Within ωB97X-D3(BJ), the bimolecular gas-phase addition step N2H4 + WOF4 → W(NH2NH)(OH)F4 is found to have a H···N distance for the cleaved bond in the product of 3.37 Å, a Mayer bond order (MBO) of the newly formed W–N bond in the product of 1.58 and a Mayer bond order (MBO) of the newly formed H–O bond in the product of 0.94.